DFT results

Within r²SCAN+rVV10, polar orthorhombic (Pca21) ZrO2 with Sc on 6.25% of the cation sites and compensating vacancies on 1.56% of the O sites ((001) film at -1% biaxial strain, one quasi-random Zr30Sc2O63 cell) is found to have a crystallographic density of 5.951 g/cc and an effective polar-mode frequency of 313 1/cm.

Within ωB97M-V//ωB97X-D3(BJ), gaseous ZrCl4(AsH3) (name: (arsine)tetrachlorozirconium) is found to have a Zr 4d character of the excess-electron orbital in the relaxed anion of 70 %, a Cl 3p character of the excess-electron orbital in the relaxed anion of 16 %, a fraction of the relaxed anion's excess-electron orbital outside the occupied free-atom shells of 10 % and an excess-electron orbital RMS radius (optimised anion) of 1.7 Å.

Within ωB97X-D3(BJ), gaseous SnMe(OMe)2 (name: dimethoxo(methyl)tin) is found to have a Hirshfeld charge q(Sn) of 0.53 e, a Hirshfeld fragment charge of the CH3 ligand of -0.04 e, a stockholder (Hirshfeld) charge per MeO ligand of -0.25 e, a Hirshfeld spin population ρ_spin(Sn) of 0.60, a sum of Hirshfeld atomic spin populations over the methyl ligand of 0.17 and an integrated Hirshfeld spin density on each methoxo ligand of 0.11.

Within RPBE//r²SCAN+rVV10, the reaction Al* + 3 F* + 3 Zn(C2H5)2(g) → Al vacancy + Al(C2H5)3(g) + 3 ZnF(C2H5)(g) at a top Al atom (originally bonded to 2 O and 2 F) on amorphous Al2O3 surface with an F coverage of 7.2 nm⁻² (1.11 nm² cell) (remark: r2SCAN+rVV10 missed its lab check on which materials etch; one patch of a glass that a learned potential made; the surface is metastable, as it has a lower form) is found to have an overall reaction energy per atom removed of 3.90 eV.

Within DD-PBE0, N_O in amorphous In-Ga oxide (In:Ga = 2:1) (at an O site originally bonded to Ga at 1.85 Å, Ga at 1.87 Å, In at 2.30 Å) (remark: a learned potential made the glass; not checked against measurements, and a related check on crystals missed; a single hole may be bound too weakly; one site in one model; may include the glass's own relaxation) is found to have a donor level (+1/0) below Ec of 1.05 eV, an acceptor level (0/−1) below Ec of 0.59 eV, a donor level (+1/0) above Ev of 2.12 eV and an acceptor level (0/−1) above Ev of 2.57 eV.

a cluster of 6 ruthenium atoms on the (101) face of α-cristobalite SiO2 bearing 4.9 silicon-bound CH3 groups per square nanometer (lowest form found, unreacted with the surface) was studied in rev-vdW-DF2 (remark: the same calculation in r2SCAN+rVV10 missed its lab check; the program warned about an electronic state), where its E_f/atom, referenced to the bulk metal equals 3.20 eV and its energy released per atom on forming the adsorbed cluster from free gas-phase atoms (positive if exothermic) equals 3.96 eV.

Within harmonic transition-state theory on rev-vdW-DF2, the reaction Si(CH3)(OC(CH3)(CHC(CH3)(O)))* → acac* + SiCH3* on Ru(0001) (acac: acetylacetonate) (remark: this method missed its lab check on barriers) is found to have a decadic logarithm of the forward rate coefficient in s⁻¹ at 200 °C of 8.3, a decadic logarithm of the forward rate coefficient in s⁻¹ at 300 °C of 9.2, a decadic logarithm of the forward rate coefficient in s⁻¹ at 400 °C of 9.9 and a log₁₀(k_−1/s⁻¹), reverse step, per site with θ = 1 for each reacting adsorbate, T = 300 °C of 8.2.

An In atom (bonded to 6 O; 3.03 Å from the defect) at an O vacancy holding one H (charge -1; as H on metal; the missing O was bonded to 2 In and 2 Zn; nearest metals Zn at 1.8 Å, In at 2.0 Å, Zn at 2.3 Å, In at 2.7 Å and In at 3.7 Å) in amorphous In-Ga-Zn oxide (In:Ga:Zn = 5:1:6) was studied in HSE06 on r²SCAN geometries (remark: such values missed their lab check, which had only other elements; a learned potential made the glass; it may ionize in a larger cell; metals trap two of the electrons, and in HSE06 such forms are almost never as stable as charge +1), where its C_Q (e²qQ/h) of ¹¹⁵In equals 183 MHz.

Within r²SCAN on r²SCAN+rVV10 geometries, an Al atom (in C2H6Al; bonded to 2 C, and to Ge of the surface) of reacted AlMe3 (split into C2H6Al (on Ge) and CH3 (on Si)) on H-terminated Si0.5Ge0.5(100)-(2×1) (one H per dimer atom) (coverage 0.82 per nm²) (remark: one random arrangement of the alloy; other products may be lower) is found to have a Bader charge on Al in the ground state of 2.16 e, a final-state partial charge on Al from Bader analysis, including the charge of the core hole of 1.68 e and a ΔN_Bader of the adsorbate (core-hole state minus ground state, overestimates charge transfer) of 0.94.

Within HSE06 on r²SCAN geometries, an O atom (bonded to 2 In and 2 Zn; 3.76 Å from the defect) at interstitial H (charge +1; as a hydroxyl; nearest metals Ga at 2.4 Å, Zn at 2.5 Å, Zn at 2.6 Å, Zn at 2.8 Å and Ga at 2.9 Å) in amorphous oxide with a metal composition of In:Ga:Zn = 1:1:2 (remark: such values missed their lab check; a learned potential made the glass) is found to have a ¹⁷O quadrupolar coupling constant C_Q of -1.96 MHz.

Within PBEsol on HSE06 geometries, a B_Ga center in wurtzite GaN (charge +1, spin 1/2, about C3v symmetry, nucleus: B with 3 N at 1.53 Å, part of the defect, 2.75 Å from the atom with the most spin) is found to have an isotropic component of the boron-11 hyperfine interaction of 0.78 MHz, an A_dip(¹¹B) (A∥ = A_iso + 2A_dip) of 0.40 MHz, an e²qQ/h for ¹¹B of 3.37 MHz and a N↑ − N↓ in the atom's Voronoi cell of -0.001 electrons.

An In atom (bonded to 6 O; 3.93 Å from the defect) at interstitial H (charge -1; as H on metal; nearest metals In at 1.8 Å, Ga at 2.2 Å, Ga at 2.7 Å, Zn at 3.1 Å and In at 3.1 Å) in amorphous oxide with a metal composition of In:Ga:Zn = 1:2:1 was studied in LAK on r²SCAN geometries (remark: such values missed their lab check, which had only other elements; a learned potential made the glass; usually not the lowest form at this charge), where its C_Q (e²qQ/h) of ¹¹⁵In equals 223 MHz.

A Cl atom (in ClSi; bonded to Si; one of 2 alike) of reacted Si2Cl6 (split into 2 × ClSi (on Mo) and 4 × Cl (on Mo)) on bare Mo(110) (coverage 0.89 per nm²) was studied in r²SCAN+rVV10 (remark: other products may be lower), where its bonded Cl–Si distance equals 2.05 Å and its height h above the top non-H atom of the adsorbate-free slab equals 3.9 Å.

N_i-O_i in diamond cubic Si in Fd-3m (charge +1, Cs symmetry, local vibrational mode: the 3rd highest of 6) was studied in DFT (r2SCAN), where its harmonic vibrational wavenumber equals 717 1/cm, its vibrational wavenumber in the harmonic approximation using a cell with 64 sites and a single k point equals 722 1/cm, its harmonic wavenumber after ¹⁴N → ¹⁵N isotopic substitution at the defect N atom equals 715 1/cm, its harmonic vibrational frequency with ¹⁸O substituted for ¹⁶O at the defect O atom equals 684 1/cm and its harmonic wavenumber for ²⁸Si → ³⁰Si substitution at a site 1.74 Å from the N atom of the defect equals 714 1/cm.

Bis(cyclopentadienyl)dimethylhafnium adsorbed on a full inhibitor layer of aniline (bound by aniline + OH* → C6H6N* + H2O; 4.2 per nm²) on amorphous HfO2 surface with an OH density of 6.7 nm⁻² (1.19 nm² cell) was studied in transition-state theory on HSE06-D3(BJ)//r²SCAN+rVV10 (remark: not checked against measurements; one patch of a glass that a learned potential made; with estimated vibrations), where its Arrhenius desorption activation energy of the intact molecule at 250 °C equals 0.61 eV, its log10 of the rate coefficient for molecular desorption in s⁻¹ at 150 °C equals 10.6, its log10 of the rate coefficient for molecular desorption in s⁻¹ at 250 °C equals 12.0 and its log10 of the rate coefficient for molecular desorption in s⁻¹ at 350 °C equals 12.9.

Within hybrid DFT (HSE06), an O vacancy with added NH near the interface of amorphous SiO2 on amorphous InGaZnO4 (5.6 Å into the amorphous SiO2 from interface 1) (remark: one site in one model; not checked against measurements) is found to have an energy released on binding a free NH radical (positive if bound), charge +2 throughout of 1.52 eV, an energy released on binding a free NH radical (positive if bound), charge +1 throughout of 4.15 eV, an energy released on binding a free NH radical (positive if bound), charge 0 throughout of 6.45 eV, a binding energy of NH relative to the isolated radical (Fermi energy at the a-InGaZnO4 valence-band maximum, positive if favourable) of 1.52 eV, a binding energy with respect to the gas-phase NH radical (positive when bound) for a Fermi level in the middle of the amorphous InGaZnO4 band gap of 2.00 eV and a binding energy of NH relative to the free radical (Fermi energy at the a-InGaZnO4 conduction-band minimum, positive if favourable) of 4.60 eV.